{"compound": "La₃Fe₈B₆", "space_group": "Fmmm", "method": "r²SCAN", "formation energy per atom [eV atom⁻¹]": -0.15}
{"compound": "LiAgZnF₄", "space_group": "Imma", "method": "r²SCAN", "formation energy per atom [eV atom⁻¹]": -2.29}
{"compound": "KAm₂Br₆", "space_group": "P-31m", "method": "r2SCAN+rVV10", "formation energy per atom [eV atom⁻¹]": -1.98}
{"compound": "Na₂CuScF₇", "space_group": "Pnma", "method": "r2SCAN+U", "formation energy per atom [eV atom⁻¹]": -3.17}
{"compound": "AgIrF₅", "space_group": "C2/c", "method": "r²SCAN", "formation energy per atom [eV atom⁻¹]": -1.53}
{"compound": "C13H24OS2", "space_group": "P21", "method": "r2SCAN+rVV10", "formation energy per atom [eV atom⁻¹]": -0.17}
{"compound": "Ti2AuIn", "space_group": "P4/mmm", "method": "r²SCAN", "formation energy per atom [eV atom⁻¹]": -0.40}
{"compound": "Ba₂Au₂SnP", "space_group": "P-6m2", "method": "r²SCAN", "formation energy per atom [eV atom⁻¹]": -0.88}
{"compound": "YAgIn", "space_group": "P6₃/mmc", "method": "r²SCAN", "formation energy per atom [eV atom⁻¹]": -0.49}
{"compound": "C₇H₅FO₂", "space_group": "P2₁/c", "method": "r2SCAN+rVV10", "formation energy per atom [eV atom⁻¹]": -0.44}
{"compound": "C₅H₄N₆O₄", "space_group": "Pca2₁", "method": "r2SCAN+rVV10", "formation energy per atom [eV atom⁻¹]": -0.01}
{"compound": "Ba₆AuAs₂P", "space_group": "P2₁/c", "method": "r2SCAN+rVV10", "formation energy per atom [eV atom⁻¹]": -1.06}
{"compound": "NaBaFe₂F₉", "space_group": "P2₁/c", "method": "r2SCAN+U", "formation energy per atom [eV atom⁻¹]": -3.10}
{"compound": "Ba2Al2Sn5", "space_group": "P4/mmm", "method": "r²SCAN", "formation energy per atom [eV atom⁻¹]": -0.33}
{"compound": "CuAg3In", "space_group": "P-1", "method": "r²SCAN", "formation energy per atom [eV atom⁻¹]": 0.02}
{"compound": "Ce4MoO10", "space_group": "R-3m", "method": "r2SCAN+U", "formation energy per atom [eV atom⁻¹]": -3.38}
{"compound": "Hf7AuC5", "space_group": "Cmcm", "method": "r²SCAN", "formation energy per atom [eV atom⁻¹]": -0.97}
{"compound": "HfTi₃In₃", "space_group": "P6₃/m", "method": "r²SCAN", "formation energy per atom [eV atom⁻¹]": -0.16}
{"compound": "KUPuBr₆", "space_group": "P-31c", "method": "r2SCAN+U", "formation energy per atom [eV atom⁻¹]": -1.87}
{"compound": "ZrFeNiAl", "space_group": "F-43m", "method": "r²SCAN", "formation energy per atom [eV atom⁻¹]": -0.39}
{"compound": "LaFe₂C₂", "space_group": "I4/mmm", "method": "r²SCAN", "formation energy per atom [eV atom⁻¹]": -0.07}
{"compound": "Ba₂CeInS₅", "space_group": "Cmc2₁", "method": "r2SCAN+rVV10", "formation energy per atom [eV atom⁻¹]": -2.03}
{"compound": "Ba₃Pt₄In₂Ga₂", "space_group": "P-3m1", "method": "r²SCAN", "formation energy per atom [eV atom⁻¹]": -0.76}
{"compound": "KBiIn2Cl6", "space_group": "R3", "method": "r2SCAN+rVV10", "formation energy per atom [eV atom⁻¹]": -1.33}
{"compound": "La₂Y₃Ir₂", "space_group": "C2/m", "method": "r²SCAN", "formation energy per atom [eV atom⁻¹]": -0.62}
{"compound": "Cr5B2P", "space_group": "I4/mcm", "method": "r²SCAN", "formation energy per atom [eV atom⁻¹]": -0.35}
{"compound": "Na₃MgIn₃I₈", "space_group": "R-3m", "method": "r2SCAN+rVV10", "formation energy per atom [eV atom⁻¹]": -0.99}
{"compound": "KCaPS4", "space_group": "P21/m", "method": "r2SCAN+rVV10", "formation energy per atom [eV atom⁻¹]": -1.34}
{"compound": "SrPdSn3", "space_group": "I4mm", "method": "r²SCAN", "formation energy per atom [eV atom⁻¹]": -0.59}
{"compound": "Mg6PtGa2", "space_group": "P-62m", "method": "r²SCAN", "formation energy per atom [eV atom⁻¹]": -0.36}
{"compound": "BaFeGe₂", "space_group": "C2/m", "method": "r²SCAN", "formation energy per atom [eV atom⁻¹]": -0.28}
{"compound": "Na₂LiAs", "space_group": "P6₃/mmc", "method": "r²SCAN", "formation energy per atom [eV atom⁻¹]": -0.65}